Simulation summary

Si13C (Imm2) by AM05 → VRH shear modulus G 64.57 GPa, polycrystalline Young's modulus (Hill) 158.0 GPa, Voigt-Reuss-Hill Poisson ratio ν_VRH 0.224, theoretical Vickers hardness (Hv, empirical model) 9.750 GPa
Fe2PtNi (R-3m), (11-20) surface, 3.9 Å film by HSE12s (remark: doubtful: it includes the strain energy of another functional's geometry) → specific surface energy 1.43 J m⁻²
L12-ordered Au3Cu by r2SCAN meta-GGA → density of electronic states g(E) within roughly 0.4 eV on either side of the Fermi level 0.260 states/eV per atom
BeZnCd8S4Te6 (Pm) by HSE06 hybrid DFT → ρ_calc 5.307 g/cc, average distance from each atom to its closest neighbor 2.557 Å, a 7.534 Å, length of lattice vector b 4.348 Å, unit-cell parameter c 18.02 Å, β angle of the conventional unit cell 98.08 deg